Computed values

Np2AmO6 [No. 164]
functional: r2SCAN+U
mean Bader charge (Np): 2.59 e
mean Bader charge (Am): 2.32 e
mean Bader charge (O): -1.25 e

KVOF4 [No. 14]
functional: DFT-r2SCAN
elastic constant (C11): 29.2 GPa
elastic constant (C12): 14.6 GPa
elastic constant (C13): 13.2 GPa
elastic constant (C22): 35.8 GPa
elastic constant (C23): 8.7 GPa
elastic constant (C33): 55.4 GPa

Na2LiInSb2 [No. 72]
functional: r2SCAN+rVV10
electron mass (along a): 0.33 m_e
electron mass (along b): 0.39 m_e
electron mass (along c): 0.53 m_e

Ba2Mg4AgIn3 [No. 115]
functional: DFT-r2SCAN
unscreened plasma energy of free electrons: 3.64 eV
least unscreened plasma energy over polarisations: 2.55 eV
lowest plasmon: 9.92 eV
plasmonic quality −ε1/ε2 at 633 nm: 0.45
sunlight absorbed by an opaque piece: 39 %
daylight through a 10 nm film: 38 %

KMn(CO3)F [P-6c2]
functional: DFT-HSE06
theoretical least direct gap: 5.44 eV

PuH2Cl8 [No. 2]
functional: r2SCAN+rVV10
volume: 24.8 Å³/atom

Tl3PaV2Te6 [No. 12]
functional: r2SCAN+rVV10 shifted to the HSE06 gap
refractive index at long wavelengths: 3.28
electronic permittivity: 10.8
refractive index at 589 nm: 3.60
birefringence at long wavelengths: 0.017
birefringence at 589 nm: 0.124
onset of direct absorption at 1 per μm: 1.59 eV

Sr2FeOsO6 [No. 225]
functional: r2SCAN+U
sizes of spin moments (with spin-orbit coupling, Fe): 3.94 μB
sizes of spin moments (with spin-orbit coupling, Os): 1.18 μB

CaUGe2O7 [No. 5]
functional: r2SCAN+U shifted to the HSE06 gap
refractive index at long wavelengths: 1.79
electronic permittivity: 3.21
refractive index at 589 nm: 1.82
birefringence at long wavelengths: 0.030
birefringence at 589 nm: 0.031
Abbe number: 41

CaAu2Ga2 [No. 139]
functional: DFT-r2SCAN
states at the Fermi level per eV per atom of its element (Ca 3d): 0.44
states at the Fermi level per eV per atom of its element (Au 5d): 0.11
states at the Fermi level per eV per atom of its element (Ga 4s): 0.066
states at the Fermi level per eV per atom of its element (Ga 4p): 0.52

Cs3PdCl7 [P4/mbm]
functional: r2SCAN+rVV10 shifted to the HSE06 gap
refractive index at long wavelengths: 1.96
electronic permittivity: 3.84
refractive index at 589 nm: 2.15
birefringence at long wavelengths: 0.044
birefringence at 589 nm: 0.087
onset of direct absorption at 1 per μm: 2.25 eV

PaPuMoO6 [No. 163]
functional: r2SCAN+U
electrons per atom (filled shells, Pu 5f): 4.8
band centre from the valence band top (filled shells, Pu 5f): -2.00 eV
electrons per atom (filled shells, Mo 4d): 4.0
band centre from the valence band top (filled shells, Mo 4d): -2.87 eV
electrons per atom (filled shells, O 2p): 4.7
band centre from the valence band top (filled shells, O 2p): -3.56 eV

Ni6Pt5Cu [No. 71]
functional: DFT-r2SCAN
sizes of spin moments (with spin-orbit coupling, Ni): 0.89 μB
sizes of spin moments (with spin-orbit coupling, Pt): 0.35 μB
net spin moment (with spin-orbit coupling): 6.65 μB per formula unit

Ti2Co3Zn [P4/mmm]
functional: DFT-r2SCAN
colour CIELAB (L*): 78
colour CIELAB (a*): -3
colour CIELAB (b*): 0.00
colour CIELAB (C*): 3

Mg3Ti2VN6 [P-1]
functional: DFT-r2SCAN
hole mass (at 11° from [1−1−1]): 0.69 m_e
hole mass (at 3° from [1−11]): 5.2 m_e
hole mass (at 18° from [110]): 23 m_e

HfZrGa2 [No. 109]
functional: DFT-r2SCAN
elastic constant (C11): 213 GPa
elastic constant (C12): 93.3 GPa
elastic constant (C13): 65.5 GPa
elastic constant (C33): 284 GPa
elastic constant (C44): 71.1 GPa
elastic constant (C66): 142 GPa

Bi3Mn4O12(NO3) [No. 149]
functional: r2SCAN+U+rVV10
bulk modulus: 100 GPa

ScAu [Pm-3m]
functional: DFT-r2SCAN
electrons per atom (filled shells, Sc 3d): 1.9
band centre from the Fermi level (filled shells, Sc 3d): -2.46 eV
electrons per atom (filled shells, Au 5d): 9.6
band centre from the Fermi level (filled shells, Au 5d): -5.22 eV

Sc4CSe2S [No. 10]
functional: DFT-r2SCAN
mean interband ε2 from 800 to 2500 nm: 11

PrPtSb [P63mc]
functional: DFT-r2SCAN
shear modulus: 38.9 GPa
Young's modulus: 103 GPa
Poisson ratio: 0.32
density: 10.2 g/cm³
hydrostatic bulk modulus: 88.1 GPa
universal anisotropy index: 0.39

Ca2MgWO6 [No. 12]
functional: DFT-r2SCAN
nearest neighbours (W–O): 1.92 Å
nearest neighbours (Mg–O): 2.04 Å
nearest neighbours (Ca–O): 2.31 Å

Ni9CuGe2 [P4/mmm]
functional: DFT-r2SCAN
interband ε2 (0.5 eV): 69
interband ε2 (0.75 eV): 87
interband ε2 (1 eV): 74
interband ε2 (1.25 eV): 52
interband ε2 (1.5 eV): 33
interband ε2 (2 eV): 23

VF4 [No. 58]
functional: r2SCAN+U+rVV10
distance to the next valence band of its spin: 0.00 eV

CaNi2O4 [C2/m]
functional: r2SCAN+U
electron mass (at 19° from the normal to the ab plane): 1.6 m_e
electron mass (along b): 1.9 m_e
electron mass (at 19° from a): 7.9 m_e